DFT results

According to r2SCAN, SrMg3Zn2 (C2/m) has a colour CIELAB (L*) of 87, a colour CIELAB (a*) of 1, a colour CIELAB (b*) of 1 and a colour CIELAB (C*) of 1.
At the r2SCAN level, tetragonal TlPd₆Ti (P4/mmm) shows a colour CIELAB (L*) of 85, a colour CIELAB (a*) of -1, a colour CIELAB (b*) of 1 and a colour CIELAB (C*) of 1.
According to r2SCAN, tetragonal Al₂GaZn₉ (P4/mmm) has a colour CIELAB (L*) of 91, a colour CIELAB (a*) of 8, a colour CIELAB (b*) of 0.00 and a colour CIELAB (C*) of 8.
At the r2SCAN level, tetragonal AuPdTi₄ (P4/mmm) shows a colour CIELAB (L*) of 82, a colour CIELAB (a*) of -3, a colour CIELAB (b*) of 4 and a colour CIELAB (C*) of 4.
According to r2SCAN, La2RhSn4 (Amm2) has a colour CIELAB (L*) of 74, a colour CIELAB (a*) of 3, a colour CIELAB (b*) of 2 and a colour CIELAB (C*) of 3.
According to r2SCAN, monoclinic Ni₇Sc₃Si₄ (C2/m) has a colour CIELAB (L*) of 79, a colour CIELAB (a*) of 0.00, a colour CIELAB (b*) of 4 and a colour CIELAB (C*) of 4.
At the r2SCAN level, rhombohedral Sn₂CuNi₄Y (R3̄m) shows a colour CIELAB (L*) of 80, a colour CIELAB (a*) of -4, a colour CIELAB (b*) of 8 and a colour CIELAB (C*) of 8.
According to r2SCAN, EuNi12B6 (R-3m) has a colour CIELAB (L*) of 79, a colour CIELAB (a*) of 0.00, a colour CIELAB (b*) of 7 and a colour CIELAB (C*) of 7.
At the r2SCAN level, hexagonal Pd₅Y₃ (P6̄2m) shows a colour CIELAB (L*) of 75, a colour CIELAB (a*) of 1, a colour CIELAB (b*) of 0.00 and a colour CIELAB (C*) of 1.
According to r2SCAN, tetragonal Cu₂YGe₂ (I4/mmm) has a colour CIELAB (L*) of 74, a colour CIELAB (a*) of 4, a colour CIELAB (b*) of -1 and a colour CIELAB (C*) of 4.
According to r2SCAN, orthorhombic CuRh₅Sc₆ (Immm) has a colour CIELAB (L*) of 73, a colour CIELAB (a*) of 6, a colour CIELAB (b*) of 19 and a colour CIELAB (C*) of 20.
At the r2SCAN level, Cu11Ga3 (Amm2) shows a colour CIELAB (L*) of 88, a colour CIELAB (a*) of 2, a colour CIELAB (b*) of 21 and a colour CIELAB (C*) of 21.
At the r2SCAN level, CaYCu2Si4 (Amm2) shows a colour CIELAB (L*) of 78, a colour CIELAB (a*) of -1, a colour CIELAB (b*) of 4 and a colour CIELAB (C*) of 4.
At the r2SCAN level, tetragonal CuNi₂Sc₃ (P4/mmm) shows a colour CIELAB (L*) of 65, a colour CIELAB (a*) of 3, a colour CIELAB (b*) of 0.00 and a colour CIELAB (C*) of 3.
According to r2SCAN, Zr4AuC2As (P-6m2) has a colour CIELAB (L*) of 67, a colour CIELAB (a*) of -5, a colour CIELAB (b*) of -7 and a colour CIELAB (C*) of 9.
At the r2SCAN level, TiTaRhPt (I-4m2) shows a colour CIELAB (L*) of 81, a colour CIELAB (a*) of -3, a colour CIELAB (b*) of 3 and a colour CIELAB (C*) of 4.